Simulation summary

KY₃ThCoNi₂C₉ (Pmn2₁) was studied in r2SCAN meta-GGA, where its shear modulus G equals 44 GPa and its Young's modulus E equals 116 GPa.

rhombohedral Al₂O₃(0001) with a KTbS₂(0001) overlayer was studied in r2SCAN+rVV10, where its work of separation per unit area equals 0.715 J m⁻², its minimum atom–atom distance between film and substrate equals 2.49 Å and its interfacial dipole equals -2.37 eV.

the NaCl(100)/DyCl₃(001) heterointerface was studied in r2SCAN+rVV10 with HSE06 band edges (remark: 4f levels left out), where its VBO (film − the substrate) equals 1.10 eV and its CBO (film − the substrate) equals 3.00 eV.

Within r2SCAN meta-GGA, the interface between BaW and a-Al₂O₃ (remark: a learned potential made the glass) is found to have a vacuum work function of the separated metal slab of 2.28 eV and an unrelaxed work of adhesion of 2.16 J m⁻².